DFT results

With DFT (PBE), we obtain for intermetallic NiCu (space group P-6m2, No. 187) (remark: doubtful) a magnetization M of 0.09 μ_B/atom. Calculations on intermetallic Fe<sub>2</sub>Co<sub>7</sub>Pd (space group P3m1, No. 156) with DFT (PBE) yield a magnetization M of 1.66 μ_B/atom. With DFT (r2SCAN), we obtain for magnesium copper vanadium oxide (Mg<sub>2</sub>CuV<sub>2</sub>O<sub>8</sub>) (space group P2<sub>1</sub>/c, No. 14) a magnetization M of 0.08 μ_B/atom. Calculations on MnFePdNi5 (space group P4/mmm) (-1.5% biaxial strain in the (001) plane) with DFT (LDA) yield a magnetization M of 1.13 μ_B/atom. With optB88-vdW, we obtain for CsCl-type RhFe a magnetization M of 2.09 μ_B/atom. As measured, it has a saturation moment per atom of 1.85 μB (CsCl-type, polycrystal, 52.0 at.% Rh; high-temperature ferromagnetic phase, extrapolated to 0 K, magnetization). With optB86b-vdW, we obtain for V2STe2 (space group P3m1) (-3.6% biaxial strain in the (0001) plane) a magnetization M of 0.00 μ_B/atom. With hybrid DFT (HSE06), we obtain for barium lead ruthenium oxide (BaPbRu<sub>2</sub>O<sub>6</sub>) (space group Imm2, No. 44) a magnetization M of 0.40 μ_B/atom. With DFT (LDA), we obtain for Mn<sub>2</sub>Sc<sub>2</sub>N<sub>3</sub>Cl<sub>3</sub> (space group P-6m2, No. 187) a magnetization M of 0.68 μ_B/atom. Calculations on B2 AuMn (space group Pm-3m, No. 221) with SCAN yield a magnetization M of 0.00 μ_B/atom. With AM05, we obtain for lithium iron cobalt oxide (Li<sub>2</sub>FeCoO<sub>4</sub>) (space group R-3m, No. 166) (remark: doubtful: the cells may be in different spin or electronic states, so their differences needn't come from the stated change) a magnetization M of 0.12 μ_B/atom. With DFT (PBEsol), we obtain for Ni (space group Fm-3m) a magnetization M of 0.60 μ_B/atom. In the lab, it shows a saturation moment per atom of 0.605 μB (absolute saturation). With WC, we obtain for Bi₂RuLaO₆ (space group No. 146) a magnetization M of 0.10 μ_B/atom.